the reaction Ti(CH3)Cl3* + H* → TiCl3* + CH4* on Si-terminated C54-TiSi2(111) by harmonic transition-state theory on r²SCAN+rVV10//rev-vdW-DF2 (remark: the same calculation in rev-vdW-DF2 missed its lab check on barriers) => log10 of the forward rate constant in site⁻¹ s⁻¹ at 200 °C and unit coverages 4.3, log10 of the forward rate constant in site⁻¹ s⁻¹ at 300 °C and unit coverages 5.8, log10 of the forward rate constant in site⁻¹ s⁻¹ at 400 °C and unit coverages 7.0, log10 of the reverse rate coefficient in s⁻¹ per surface site at 300 °C, for unit coverages of the reacting species -1.0
dissociation step *CCCCC → *CCCC + *C on the (321) facet of Mo by harmonic transition-state theory on r²SCAN+rVV10//rev-vdW-DF2 (remark: the same calculation in rev-vdW-DF2 missed its lab check on barriers) => log10 k_fwd (s⁻¹) at 200 °C 5.6, log10 k_fwd (s⁻¹) at 300 °C 6.9, log10 k_fwd (s⁻¹) at 400 °C 7.9, log10 of the reverse rate coefficient in s⁻¹ per surface site at 300 °C, for unit coverages of the reacting species 5.9
the reaction Al(C2H5)2Cl* → Al(C2H5)Cl* + C2H5* on Al-terminated γ-TiAl(110) by harmonic transition-state theory on r²SCAN+rVV10//rev-vdW-DF2 (remark: the same calculation in rev-vdW-DF2 missed its lab check on barriers; the slab's lower magnetic state isn't used) => log10 k_fwd (s⁻¹) at 200 °C 11.6, log10 k_fwd (s⁻¹) at 300 °C 11.8, log10 k_fwd (s⁻¹) at 400 °C 11.9, log10 of the reverse rate coefficient in s⁻¹ per surface site at 300 °C, for unit coverages of the reacting species 11.3, log10 γ at 300 °C, γ = reaction probability per gas-surface collision 0.0
the reaction CH2NH* → CHNH* + H* on Pt(111) by harmonic transition-state theory on RPBE//rev-vdW-DF2 => log10 k_fwd (s⁻¹) at 200 °C 7.8, log10 k_fwd (s⁻¹) at 300 °C 8.9, log10 k_fwd (s⁻¹) at 400 °C 9.6, log10 of the reverse rate coefficient in s⁻¹ per surface site at 300 °C, for unit coverages of the reacting species 4.8, log10 γ at 300 °C, γ = reaction probability per gas-surface collision -4.6
reaction Al(iPr-amd)I2* → Al(iPr-amd)I* + I* on Al/Co-terminated CoAl(110), iPr-amd: N,N'-diisopropylacetamidinate by harmonic transition-state theory on r²SCAN+rVV10//rev-vdW-DF2 (remark: the same calculation in rev-vdW-DF2 missed its lab check on barriers; an adsorbate has partly split; the program warned about an electronic state; the slab's lower magnetic state isn't used) => log10 k_fwd (s⁻¹) at 200 °C 9.6, log10 k_fwd (s⁻¹) at 300 °C 10.1, log10 k_fwd (s⁻¹) at 400 °C 10.5
reaction Cu(acac)2* → Cu(acac)* + acac* on Al-terminated θ-CuAl2(001) precovered with 1.1 acac per nm², 1.83 nm² cell, acac: acetylacetonate by harmonic transition-state theory on rev-vdW-DF2 (remark: this method missed its lab check on clean surfaces' barriers; it may split as it lands; the barrier may be far too high, as the path may not begin at the reactant's lowest pose; the surface itself rearranges; may be too fast, as any rise to the separated fragments isn't counted) => log10 k_fwd (s⁻¹) at 200 °C -0.1, log10 k_fwd (s⁻¹) at 300 °C 2.2, log10 k_fwd (s⁻¹) at 400 °C 3.8
the reaction CH3OH* → CH3O* + H* on Ru(10-15) by harmonic transition-state theory on RPBE//rev-vdW-DF2 => log10 k_fwd (s⁻¹) at 200 °C 8.8, log10 k_fwd (s⁻¹) at 300 °C 9.5, log10 k_fwd (s⁻¹) at 400 °C 10.0, log10 of the reverse rate coefficient in s⁻¹ per surface site at 300 °C, for unit coverages of the reacting species 2.1, log10 γ at 300 °C, γ = reaction probability per gas-surface collision -3.5
elementary step CH3C(O)CHCHCHCH* + * → CH2C(O)CHCHCHCH* + H* on Rh(111) by harmonic transition-state theory on RPBE//rev-vdW-DF2 => log10 k_fwd (s⁻¹) at 200 °C 7.8, log10 k_fwd (s⁻¹) at 300 °C 8.6, log10 k_fwd (s⁻¹) at 400 °C 9.3, log10 of the reverse rate coefficient in s⁻¹ per surface site at 300 °C, for unit coverages of the reacting species 6.8
reaction Ni(iPr-dad)* + O* → Ni(CH3CH(CH3)NCHCHNC(CH3)CH3)* + OH* on Ni(111), iPr-dad: 1,4-diisopropyl-1,4-diazabutadiene by harmonic transition-state theory on RPBE//rev-vdW-DF2 => log10 of the forward rate constant in site⁻¹ s⁻¹ at 200 °C and unit coverages 3.2, log10 of the forward rate constant in site⁻¹ s⁻¹ at 300 °C and unit coverages 4.9, log10 of the forward rate constant in site⁻¹ s⁻¹ at 400 °C and unit coverages 6.2, log10 of the reverse rate coefficient in s⁻¹ per surface site at 300 °C, for unit coverages of the reacting species 5.9
the reaction Al(C2H5)2* + TiCpCl3* → Al(C2H5)2Cl* + TiCpCl2* on Al-terminated Al3Ti(110) by harmonic transition-state theory on optB88-vdW//rev-vdW-DF2 (remark: the same calculation in rev-vdW-DF2 missed its lab check on barriers; a lower minimum lies just before the saddle) => log10 of the forward rate constant in site⁻¹ s⁻¹ at 200 °C and unit coverages 11.7, log10 of the forward rate constant in site⁻¹ s⁻¹ at 300 °C and unit coverages 11.5, log10 of the forward rate constant in site⁻¹ s⁻¹ at 400 °C and unit coverages 11.5
the reaction N2H4* + Cl* → NH2NH* + HCl* on Cu(111) by harmonic transition-state theory on RPBE//rev-vdW-DF2 (remark: a lower minimum lies just before the saddle) => log10 of the forward rate constant in site⁻¹ s⁻¹ at 200 °C and unit coverages -0.2, log10 of the forward rate constant in site⁻¹ s⁻¹ at 300 °C and unit coverages 1.9, log10 of the forward rate constant in site⁻¹ s⁻¹ at 400 °C and unit coverages 3.3
scission of surface-bound CHNH2 into surface-bound NH2 and CH on the Hf/N termination of HfN(100) by harmonic transition-state theory on RPBE//rev-vdW-DF2 (remark: the program warned about an electronic state) => log10 k_fwd (s⁻¹) at 200 °C 3.2, log10 k_fwd (s⁻¹) at 300 °C 4.9, log10 k_fwd (s⁻¹) at 400 °C 6.1, log10 of the reverse rate coefficient in s⁻¹ per surface site at 300 °C, for unit coverages of the reacting species 0.0